First-principles data

Si on Al's site next to Si on Al's site in alpha-Al2O3 (R-3c) (charge -1, spin 1/2, about C3 symmetry, nucleus: Al with 6 O at 1.84 to 2.03 Å, 3.16 Å from the atom with the most spin, mean of 3 alike) was studied in HSE06 (remark: this charge is never the stable one), where its quadrupole coupling eQVzz/h of ²⁷Al equals 2.47 MHz, its field-gradient asymmetry η equals 0.71, its net spin on the atom (in its Voronoi cell) equals 0.003 electrons, its net s spin on the atom (in its PAW sphere) equals 0.001 electrons and its net p spin on the atom (in its PAW sphere) equals 0.001 electrons. Within DD-PBE0 on HSE06 geometries, the scandium–hafnium complex (Sc_Al–Hf_Al) in wurtzite aluminium nitride (charge -1, spin 1, about Cs symmetry, nucleus: Al with 4 N at 1.87 to 1.92 Å, 4.63 Å from the atom with the most spin) (remark: the sign means little, as η is near 1) is found to have a quadrupole coupling eQVzz/h of ²⁷Al of -1.65 MHz. The lanthanum–aluminum complex (La_Hf–Al_Hf) in ordered Hf₀.₅Zr₀.₅O₂ (Pc, No. 7) (polar orthorhombic phase, Hf and Zr in alternate (001) planes, charge -1, spin 1/2, about C1 symmetry, nucleus: Al with 6 O at 1.88 to 2.02 Å, part of the defect, 1.88 Å from the atom with the most spin) was studied in PBEsol on HSE06 geometries (remark: this charge is never the stable one), where its quadrupole coupling eQVzz/h of ²⁷Al equals -5.45 MHz and its net spin on the atom (in its Voronoi cell) equals -0.007 electrons.